BaMgAsCl (P4/nmm) by r2SCAN meta-GGA => static dielectric constant 14.7
LaCuOTe (P4/nmm), on the lattice of AcCuOTe by r2SCAN meta-GGA => static dielectric constant 25.1
cubic zinc telluride by r2SCAN meta-GGA => static dielectric constant 10.5 [experiment: static permittivity = 9.67 (sphalerite)]
LiTiNO (Pmmn) by r2SCAN meta-GGA (remark: doubtful) => static dielectric constant 146.4
Mg₂Si₂PSbAs₂ (C2), (001)-plane biaxial strain: -3% by DFT (PBEsol) (remark: doubtful) => static dielectric constant 13.5
barium zirconate (I4/mcm), (001)-plane biaxial strain: -3% by DFT (PBEsol) => static dielectric constant 48.1 [experiment: unstrained BaZrO3 (perovskite, Pm-3m): static permittivity = 40 (ceramic)]
LaSc₂LuO₆ (P3m1) by DFT (PBEsol) => static dielectric constant 24.7
Rb₂KAu₃Bi₂ (R-3m), 2 GPa by DFT (PBEsol) (remark: doubtful) => static dielectric constant 21.1
ordered Hf₀.₅Ti₀.₅O₂ (I4₁md) by r²SCAN+D3(BJ)-ATM => static dielectric constant 183.6 [experiment: Hf0.5Ti0.5O2 (phase not stated): static permittivity = 34.6 (ceramic, furnace-cooled (low) form)]
SnHfSiGeO₇ (P1), uniaxially strained by -2.4% along [001] by r2SCAN meta-GGA => static dielectric constant 20.6
Cu₂SiS₃ (Cmc2₁) by DFT (PBEsol) => static dielectric constant 10.8
LN-type zinc metastannate by r2SCAN meta-GGA => static dielectric constant 15.8